First-principles data

With DFT-r2SCAN, we obtain for Hf2N2S [P63/mmc] an average volume per atom of 14 Å3/atom.
Calculations on ScNiZn4 [P-6m2, no. 187] with DFT (LDA) yield an average volume per atom of 14 Å3/atom.
With DFT-HSE06, we obtain for Y5InN6 [P2/m, no. 10] (+1.6% biaxial strain parallel to (010)) an average volume per atom of 15 Å3/atom.
With DFT-HSE06, we obtain for Zr4NiPd [I422, no. 97] an average volume per atom of 19 Å3/atom.
Calculations on Sr4GeTeI2 [P2/m, no. 10] with PET-OMat-S (machine-learned potential) yield an average volume per atom of 40 Å3/atom.
Calculations on Ti4BO [P2/m, no. 10] with DFT-HSE06 yield an average volume per atom of 13 Å3/atom.
With rVV10, we obtain for Ti4Ta4Se3S [I4mm] an average volume per atom of 19 Å3/atom.
Calculations on Mg2NbPd3 [P4/mmm] (+2% biaxial strain in the (100) plane) with vdW-DF yield an average volume per atom of 17 Å3/atom.